{"compound": "gaseous ZnMe2(py)", "system": "name: dimethyl(pyridine)zinc", "method": "PBE0-D3(BJ)//ωB97X-D3(BJ)", "remark": "not checked against measurements", "VIE [eV]": 8.19, "adiabatic ionisation potential (AIP) [eV]": 7.23, "EA (adiabatic) [eV]": 0.44, "vertical detachment energy (VDE) of the anion [eV]": 0.75}
{"compound": "gaseous NiCl2(cod)", "system": "name: dichloro(1,5-cyclooctadiene)nickel", "method": "ωB97M-V//ωB97X-D3(BJ)", "energy of the relaxed anion relative to the anion at the neutral geometry [eV]": -0.33}
{"compound": "gas-phase reaction Co(dmp)2 → Co(dmp) + dmp", "system": "dmp: 3-dimethylaminopropyl", "method": "PBE0-D3(BJ)", "remark": "not checked against measurements; a ground state's spin is unsure", "BDE at 298 K [kJ mol⁻¹]": 287.7, "ΔS_rxn at 298 K and 1 bar [J/(mol K)]": 258}
{"compound": "TiF4 on hydroxylated α-Al2O3(0001) with 15.3 bridging OH per nm²", "system": "non-dissociative adsorption, θ = 0.73 nm⁻²", "method": "rev-vdW-DF2//r²SCAN+rVV10", "remark": "not checked against measurements", "adsorption energy E_ads (negative = exothermic) [eV]": -1.01}
{"compound": "2H-phase WSe2 (P63/mmc) with 1% As-for-Se substitution (dopant concentration 3.2×10²⁰ cm⁻³)", "system": "layered bulk, periodic dopants (q = 0), undoped r2SCAN+rVV10 cell, w/o SOC", "method": "r²SCAN on r²SCAN+rVV10 geometries", "remark": "the same calculation in HSE06 missed its lab check", "computed doping-induced band gap change between the host-like band edges [eV]": -0.028}
{"compound": "OH-terminated α-cristobalite SiO2(101) bearing 4.9 single Si–OH groups per square nanometer", "system": "Al atom (in C3H9Al; bonded to 3 C, and to O of the surface) of the adsorbed product of the step O-SiMe3* + Al2Me6 → O-Al2Me5* + SiMe4 (earlier: SiMe3(NMe2) binds at O-H and loses NMe2 as HNMe2), coverage = 0.61/nm2", "method": "r²SCAN ΔSCF on r²SCAN+rVV10 geometries", "remark": "its lab check passed, but had no case like this; its calibration, in a metal, may not carry over; the product may have lower forms", "Al 2p3/2 binding energy (referenced to the vacuum level of the adsorbate-free surface, calibrated to one measured line) [eV]": 78.84}
{"compound": "bixbyite indium sesquioxide", "system": "V_O-V_O pair, spin-polarized, total moment 1 μB at charge state +3 and 0 μB at charge state +2, not the lowest-energy structure but a metastable one at charge state +3", "method": "DD-r²SCAN", "remark": "one charge is never the lowest (negative U); the pair isn't bound at some charges; such values missed their lab check", "Franck–Condon energy E_FC in final charge state +3, from the ground-state geometry of initial charge state +2 [eV]": 0.76, "mean number of phonons emitted (Huang–Rhys factor) on relaxing in charge state +3 from the charge +2 geometry": 28, "effective phonon energy at charge +3, +3/+2 configuration coordinate [meV]": 22, "Franck–Condon energy E_FC in final charge state +2, from the ground-state geometry of initial charge state +3 [eV]": 0.67, "mean number of phonons emitted (Huang–Rhys factor) on relaxing in charge state +2 from the charge +3 geometry": 25, "effective phonon energy at charge +2, +3/+2 configuration coordinate [meV]": 21}
{"compound": "a-In-Ga-O (cation ratio In:Ga = 1:1)", "system": "O atom (bonded to 3 In and 1 Ga; 3.64 Å from the defect) at interstitial H (charge -1; as H on metal; nearest metals Ga at 1.7 Å, In at 2.0 Å, In at 2.7 Å, Ga at 3.0 Å and In at 3.6 Å)", "method": "r2SCAN", "remark": "not checked against measurements; a learned potential made the glass; usually not the lowest form at this charge; without the cell's charged background, about 0.2 eV higher per unit of positive charge; with the core hole its sign may differ", "initial-state O 1s binding energy relative to the average for oxygen in the defect-free film [eV]": -0.19, "initial-state O 1s core-level shift (CLS) from the same atom's binding energy in the pristine structure [eV]": -0.12}
{"compound": "3C-SiC", "space_group": "F-43m", "system": "Zn on C's site", "method": "r2SCAN", "Bader charge of the Zn atom in charge state +4 [e]": 0.22, "Bader charge of the Zn atom in charge state +3 [e]": -0.26}
{"compound": "hydroxylated monoclinic HfO2(-111) surface (2.3 terminal OH/nm², 2.3 bridging OH/nm²)", "system": "surface Hf atom (bonded to 6 O, and to O of the adsorbate; 1.9 Å below the adsorbate-free surface's top heavy atom; one of 2 alike) beside intact adsorbed CoCp(CO)2, coverage = 0.76/nm2", "method": "r²SCAN ΔSCF on r²SCAN+rVV10 geometries", "remark": "its lab check passed, but had no case like this; its calibration, in a metal, may not carry over; a bond of the surface opens; less sure, as electrons probably drifted into a level that the hole pulls down; less sure for a transition metal in a compound", "Hf 4f7/2 binding energy (referenced to the vacuum level of the adsorbate-free surface, calibrated to one measured line) [eV]": 21.47}
{"compound": "W_3 on clean Ti-terminated TiN(111)", "system": "lowest-energy structure found, unreacted with the surface", "method": "r²SCAN+rVV10", "remark": "this method missed its lab check; the program warned about an electronic state; the slab's magnetism may be an artefact", "binding energy per atom relative to isolated adatoms (positive = bound) [eV]": 1.07, "dissociation energy for loss of one atom as an isolated adatom [eV]": 1.58}
{"compound": "gaseous PI3⁺", "system": "doublet, cation of: phosphorus triiodide", "method": "ωB97X-D3(BJ)", "ω_1 (harmonic, 6 modes in ascending order) [cm-1]": 80, "ω_2 (harmonic, 6 modes in ascending order) [cm-1]": 80, "ω_3 (harmonic, 6 modes in ascending order) [cm-1]": 130, "ω_4 (harmonic, 6 modes in ascending order) [cm-1]": 277, "ω_5 (harmonic, 6 modes in ascending order) [cm-1]": 465, "ω_6 (harmonic, 6 modes in ascending order) [cm-1]": 465}
{"compound": "low-density amorphous InGaZnO4 (5.53 g/cm³)", "system": "Ga atom (bonded to 4 O at 1.79 to 1.87 Å), defect-free quenched configuration #3", "method": "r2SCAN", "remark": "such values missed their lab check; a learned potential made the glass", "⁷¹Ga quadrupole coupling constant (C_Q) [MHz]": -16.9, "quadrupolar asymmetry parameter η_Q": 0.49}
{"compound": "elementary step cyclo[C(CH(CH3)2)CHCC(CH3)(O)CHCH]* -> cyclo[C(CH(CH2)(CH3))CHCC(CH3)(O)CHCH]* + H* on the Ru(10-15) surface", "method": "harmonic transition-state theory on r²SCAN+rVV10//rev-vdW-DF2", "remark": "the same calculation in rev-vdW-DF2 missed its lab check on barriers", "lg(k_fwd/s⁻¹) at 200 °C": 10.3, "lg(k_fwd/s⁻¹) at 300 °C": 10.8, "lg(k_fwd/s⁻¹) at 400 °C": 11.1, "log10 k_b (s⁻¹ per site, unit coverages) at 300 °C": 6.0}
{"compound": "dissociation of adsorbed CH2C(CH)C(CH2)CH2 into adsorbed CH2C(CH2)C(CH)CH and adsorbed H on the Ru/Si-terminated (110) surface of CsCl-type RuSi", "method": "rev-vdW-DF2", "C-H bond length in the transition state (breaking bond) [Å]": 1.74, "TS imaginary mode frequency with a frozen slab (absolute value) [cm-1]": 737, "Q_ads^TS (Bader, net) [e]": -1.86, "zero-point energy correction to the forward activation energy [eV]": -0.13}
{"compound": "bare p(2x2) Si(100) slab with buckled Si–Si dimers", "system": "band of the symmetric C-H stretch of CH3 bonded to N (2 modes per cell) at the reacting site after the step SiMe3(NMe2) → SiMe3* + NMe2*, simulation cell of 1.2 nm²", "method": "PBEsol", "remark": "the product may have lower forms", "intensity-weighted mean harmonic frequency [cm-1]": 2848}
{"compound": "β-trisilicon tetranitride", "system": "V_N-H_i pair, charge -3, spin 1/2, on the N site with 3 Si at a mean 1.74 Å, about Cs symmetry, nucleus: Si with 3 N at 1.83 Å and 1 Si at 2.38 Å, 2.38 Å from the atom with the most spin, mean of 2 alike", "method": "HSE06", "remark": "the isotropic part lacks core polarization", "²⁹Si a_iso [MHz]": -74.4, "anisotropic part b of the silicon-29 hyperfine interaction (where A∥ = a + 2b) [MHz]": -19.7}
{"compound": "amorphous In-Ga-Zn-O (In:Ga:Zn = 2:1:3)", "system": "In atom (neighbours O at 2.09, 2.20, 2.24, 2.27 and 2.31 Å; nearest metal Zn at 2.96 Å; 1.83 Å from the defect) at an O vacancy holding one H (charge 0; as H on metal; the missing O was bonded to 2 In, 1 Ga and 1 Zn; nearest metals In at 1.7 Å, In at 1.8 Å, Ga at 2.5 Å, Zn at 2.6 Å and Zn at 3.2 Å)", "method": "HSE06 on r²SCAN geometries", "remark": "a learned potential made the glass; this form is never the stable one in HSE06", "s-projected atomic spin population (PAW sphere) [electrons]": 0.056, "p-orbital spin population in the atom's PAW sphere [electrons]": 0.049, "d contribution to the atomic spin moment inside the PAW sphere [electrons]": 0.017}
{"compound": "Sn adatom on a free-standing 1T-PtSe2 monolayer with a nearest-neighbour Se divacancy across the layer, one vacancy in the top and one in the bottom face", "system": "at the saddle point for penetration through the sheet", "method": "r²SCAN+rVV10", "distortion energy of the sheet [eV]": 2.12}
{"compound": "InMe3 adsorbed on chlorinated rutile TiO2(110), with 2.6 terminal Cl and 2.6 bridging Cl per nm²", "system": "coverage 0.87 per nm², intact", "method": "r²SCAN+rVV10", "remark": "partly dissociated, with a bond stretched by over 18%; at best metastable, as a reacted form is lower in r2SCAN+rVV10", "minimum In-Cl distance between adsorbate In and surface Cl [Å]": 2.58, "minimum C-Ti distance between adsorbate C and surface Ti [Å]": 2.13, "largest change in In–C bond distance upon adsorption [Å]": 0.533}
{"compound": "O vacancy with added H near the amorphous HfO2/amorphous InGaZn4O7 interface", "system": "in the amorphous InGaZn4O7, 2.7 Å away from interface 1", "method": "HISS", "remark": "one site in one model; includes a wider rearrangement of the stack; a lower structure may be missing; the passivant doesn't stay bonded at the defect; not checked against measurements", "hydrogen binding energy (positive when bound, relative to the free atom) for E_F at the top of the valence band of amorphous InGaZn4O7 [eV]": 5.69, "energy released on binding a free H atom, with the Fermi level at mid-gap of amorphous InGaZn4O7 [eV]": 4.00}
{"compound": "gaseous benzenethiol (PhSH)", "system": "C atom (bonded to 2 C and S), isolated, in vacuum", "method": "r²SCAN+rVV10", "bonded C–C distance [Å]": 1.40, "bonded C–S distance [Å]": 1.76}
{"compound": "GaMe3 adsorbed on fluorinated β-Ga2O3(010), with 2.9 terminal F and 8.7 bridging F per nm²", "system": "non-dissociative adsorption, θ = 0.73 nm⁻²", "method": "RPBE-D3//r²SCAN+rVV10", "remark": "not checked against measurements; partly dissociated, with a bond stretched by over 18%; the surface is metastable, as it has a lower form; at best metastable, as a reacted form is lower in r2SCAN+rVV10", "adsorption energy E_ads (negative = exothermic) [eV]": -0.94}
{"compound": "rutile TiO2", "system": "(001) epilayer at 50% of the pseudomorphic strain on IrO2, SG P42/mnm", "method": "DD-PBE0 on r²SCAN+rVV10 geometries", "remark": "not checked against measurements", "computed band-gap energy [eV]": 3.0}
{"compound": "gas-phase dissociation HiPr-amd → CH3CHNHC(CH3)NCH(CH3)2 + CH3", "system": "parent molecule: N,N'-diisopropylacetamidine", "method": "B2GP-PLYP-D3(BJ)//ωB97X-D3(BJ)", "remark": "not checked against measurements", "0 K bond dissociation energy [eV]": 3.39}
{"compound": "dissociation of adsorbed CH3CH(CH3)NC(CH3)NC(CH2)CH2 into adsorbed CH3CH(CH2)NC(CH3)NC(CH2)CH2 and H on Cu(111)", "method": "harmonic transition-state theory on RPBE//rev-vdW-DF2", "lg(k_fwd/s⁻¹) at 200 °C": -2.1, "lg(k_fwd/s⁻¹) at 300 °C": 0.5, "lg(k_fwd/s⁻¹) at 400 °C": 2.3, "log10 k_b (s⁻¹ per site, unit coverages) at 300 °C": 7.3}
{"compound": "cubic boron nitride", "system": "lithium diffusing interstitially, path: the lowest for long-range travel, charge +1", "method": "PBEsol", "remark": "not checked against measurements", "migration energy [eV]": 1.75, "migration volume ΔV_m = ∂E_m/∂P [Å³]": 1.1, "strain derivative of the migration barrier for biaxial strain in the (001) plane (tensile positive) [meV/%]": -39, "(∂E_m/∂ε)_min over orientations, uniaxial stress along [110], tension positive [meV/%]": -73, "largest (most positive) strain coefficient of the migration energy among orientations, under uniaxial tension along [110] [meV/%]": 33}
{"compound": "gas-phase reaction Ti(SiH3)Cl3 → TiCl3 + SiH3", "method": "PBE0-D3(BJ)", "remark": "not checked against measurements", "BDE at 298 K [kJ mol⁻¹]": 158.5, "ΔS_rxn at 298 K and 1 bar [J/(mol K)]": 157}
{"compound": "germanium-doped Hf0.5Zr0.5O2 in the polar Pca2_1 phase, Ge on 9.38% of cation sites", "system": "unstressed, disorder represented by a single Zr15Hf14Ge3O64 quasirandom cell", "method": "r2SCAN", "remark": "not checked against measurements", "unit-cell edge length a [Å]": 5.318, "b [Å]": 5.009, "c lattice parameter [Å]": 5.062}
{"compound": "the reaction AlH2F* → AlH2* + F* on Al/Ni-terminated NiAl(110)", "method": "optB88-vdW//rev-vdW-DF2", "remark": "the same calculation in rev-vdW-DF2 missed its lab check", "E_TS − E_IS, with the adsorbed reactant as initial state [eV]": 0.81, "E_TS relative to the gas-phase reactant [eV]": -1.13}
{"compound": "H2O on Cl-precovered Rh(111) (6.0 Cl/nm²)", "system": "A = 1.01 nm²", "method": "optB88-vdW//rev-vdW-DF2", "remark": "the same calculation in rev-vdW-DF2 missed its lab check on clean surfaces", "E_ads (negative if bound) [eV]": -0.72, "change in adsorption energy relative to the clean surface (positive = weaker binding) [eV]": -0.20}
{"compound": "an O vacancy with added NH near the interface of amorphous Al2O3 on amorphous InGaZn4O7", "system": "0.1 Å into the amorphous Al2O3 from interface 1", "method": "HSE06", "remark": "one site in one model; a nearby site is lower; a lower state of another sort isn't counted; a lower structure may be missing; the passivant doesn't stay bonded at the defect; not checked against measurements", "NH binding energy in the n-type limit (ε_F at the CBM of amorphous InGaZn4O7, isolated-radical reference, positive means bound) [eV]": 4.74}